Computed values

PBEsol run on C1 Hf2 N3 Si1 Ti3 in #44 finished: formation energy from the elements = -1.3 eV atom⁻¹
PBE+U run on Mn2 O5 Sr3 in #71 finished: largest atomic spin magnetic moment = 4.290 Bohr magnetons